Calculated properties

When Fe$_2$Co (#155) (biaxially strained by -2.25% in the (0001) plane) is calculated with GGA-PBE, the calculated band gap E$_g$ is 0.00 eV. When a 2D slab of NiO (lattice parameters set to SnO values) is calculated with GGA-PBEsol, the work function is 5.00 eV. When K$_3$NaMnCl$_6$ (#167) (ferromagnetically ordered) is calculated with PBE+U, the largest atomic spin magnetic moment is 4.584 μ_B. When Fe$_2$Co$_2$MnO$_8$ (#20) is calculated with r2SCAN meta-GGA, the largest atomic spin magnetic moment is 4.120 μ_B.